Calculated properties

According to r²SCAN+rVV10, a Sb atom (in C6H18BiClSbSi2; bonded to 2 Si and Bi) of the adsorbed product of the step O-BiCl2* + Sb(SiMe3)3 → O-BiCl(Sb(SiMe3)2)* + SiMe3Cl (earlier: BiCl3 binds at O-H and loses Cl as HCl) on α-cristobalite SiO<sub>2</sub>(101) surface with 4.9 single silanol groups per nm² (0.61 nm⁻² coverage) (remark: the product may have lower forms) has a minimum bond distance r<sub>min</sub>(Sb–Si) of 2.58 Å, a maximum bond distance r<sub>max</sub>(Sb–Si) of 2.59 Å, a d(Sb–Bi) of 2.92 Å and a height relative to the topmost heavy atom of the surface before adsorption of 2.2 Å.